Simulation summary

Y2IrAuGa4 in Amm2, 193Ir Mössbauer spectrum by r2SCAN -> quadrupole splitting (Ir) 1.91 mm/s, field gradient Vzz (Ir) 12.1 ×10²¹ V/m², field gradient's asymmetry (Ir) 0.34
Sr2Cu3AuSn4 in P-4m2, 197Au Mössbauer effect by r2SCAN -> quadrupole splitting (Au) -0.31 mm/s, field gradient Vzz (Au) -2.88 ×10²¹ V/m², field gradient's asymmetry (Au) 0.00
Y2IrAl7Ge4 in P-421m, 193Ir Mössbauer effect by r2SCAN -> quadrupole splitting (Ir) 2.33 mm/s, field gradient Vzz (Ir) 15.1 ×10²¹ V/m², field gradient's asymmetry (Ir) 0.00
MnPd2Au in P4/mmm, 197Au Mössbauer spectrum by r2SCAN -> quadrupole splitting (Au) -0.91 mm/s, field gradient Vzz (Au) -8.54 ×10²¹ V/m², field gradient's asymmetry (Au) 0.00
Mg2CoIrAs2 in Ibam, 193Ir Mössbauer effect by r2SCAN -> quadrupole splitting (Ir) 0.05 mm/s, field gradient Vzz (Ir) 0.30 ×10²¹ V/m², field gradient's asymmetry (Ir) 0.98
Li2AuVO2 in P-3m1, 197Au Mössbauer effect by r2SCAN -> quadrupole splitting (Au) 4.04 mm/s, field gradient Vzz (Au) 38.1 ×10²¹ V/m², field gradient's asymmetry (Au) 0.01
Sc2IrPt3Ge4 in P-4m2, 193Ir Mössbauer effect by r2SCAN -> quadrupole splitting (Ir) -0.70 mm/s, field gradient Vzz (Ir) -4.54 ×10²¹ V/m², field gradient's asymmetry (Ir) 0.00
Mg3Ir3Si8 in F-43m, 193Ir Mössbauer spectrum by r2SCAN -> quadrupole splitting (Ir) 0.96 mm/s, field gradient Vzz (Ir) 5.69 ×10²¹ V/m², field gradient's asymmetry (Ir) 0.79
KAuS5 in Ibam, 197Au Mössbauer spectrum by r2SCAN -> quadrupole splitting (Au) -5.21 mm/s, field gradient Vzz (Au) -48.9 ×10²¹ V/m², field gradient's asymmetry (Au) 0.14
Sr2Au2Sn3 in Cmcm, 197Au Mössbauer effect by r2SCAN -> quadrupole splitting (Au) -1.27 mm/s, field gradient Vzz (Au) -11.2 ×10²¹ V/m², field gradient's asymmetry (Au) 0.65
La2IrSn2 in C2/m, 193Ir Mössbauer effect by r2SCAN -> quadrupole splitting (Ir) 5.04 mm/s, field gradient Vzz (Ir) 31.8 ×10²¹ V/m², field gradient's asymmetry (Ir) 0.41
Sc5Co2IrIn2 in P4/mbm, 193Ir Mössbauer spectrum by r2SCAN -> quadrupole splitting (Ir) -1.93 mm/s, field gradient Vzz (Ir) -12.5 ×10²¹ V/m², field gradient's asymmetry (Ir) 0.03
Ca6Au2Ga in Fmmm, 197Au Mössbauer spectrum by r2SCAN -> quadrupole splitting (Au) -0.52 mm/s, field gradient Vzz (Au) -4.85 ×10²¹ V/m², field gradient's asymmetry (Au) 0.07
CaAu4Zn2 in I4/mmm, 197Au Mössbauer effect by r2SCAN -> quadrupole splitting (Au) 1.70 mm/s, field gradient Vzz (Au) 16.0 ×10²¹ V/m², field gradient's asymmetry (Au) 0.19
PtAuZn4 in C2/m, 197Au Mössbauer spectrum by r2SCAN -> quadrupole splitting (Au) 1.24 mm/s, field gradient Vzz (Au) 11.0 ×10²¹ V/m², field gradient's asymmetry (Au) 0.64
Mg4AuIn in Pmmm, 197Au Mössbauer effect by r2SCAN -> quadrupole splitting (Au) 2.59 mm/s, field gradient Vzz (Au) 22.7 ×10²¹ V/m², field gradient's asymmetry (Au) 0.67
La6RuIr2 in P21/c, 193Ir Mössbauer effect by r2SCAN -> quadrupole splitting (Ir) -3.34 mm/s, field gradient Vzz (Ir) -21.6 ×10²¹ V/m², field gradient's asymmetry (Ir) 0.18
La4Pt2Au in I41/amd, 197Au Mössbauer effect by r2SCAN -> quadrupole splitting (Au) -1.73 mm/s, field gradient Vzz (Au) -16.3 ×10²¹ V/m², field gradient's asymmetry (Au) 0.00
V4Ru5Ir in C2/m, 193Ir Mössbauer effect by r2SCAN -> quadrupole splitting (Ir) -1.99 mm/s, field gradient Vzz (Ir) -12.4 ×10²¹ V/m², field gradient's asymmetry (Ir) 0.52
AuSn2 in R-3m, 197Au Mössbauer effect by r2SCAN -> quadrupole splitting (Au) -0.91 mm/s, field gradient Vzz (Au) -8.63 ×10²¹ V/m², field gradient's asymmetry (Au) 0.00
CsAuS3 in C2/c, 197Au Mössbauer effect by r2SCAN+rVV10 -> quadrupole splitting (Au) -5.96 mm/s, field gradient Vzz (Au) -56.0 ×10²¹ V/m², field gradient's asymmetry (Au) 0.15
Ni3Ir2Ga3 in Cmmm, 193Ir Mössbauer effect by r2SCAN -> quadrupole splitting (Ir) -2.11 mm/s, field gradient Vzz (Ir) -13.6 ×10²¹ V/m², field gradient's asymmetry (Ir) 0.24
Ba3Au2Bi2 in C2/m, 197Au Mössbauer spectrum by r2SCAN+rVV10 -> quadrupole splitting (Au) 3.96 mm/s, field gradient Vzz (Au) 37.2 ×10²¹ V/m², field gradient's asymmetry (Au) 0.12
Mg3NiIr2 in Cmmm, 193Ir Mössbauer effect by r2SCAN -> quadrupole splitting (Ir) -0.62 mm/s, field gradient Vzz (Ir) -3.98 ×10²¹ V/m², field gradient's asymmetry (Ir) 0.17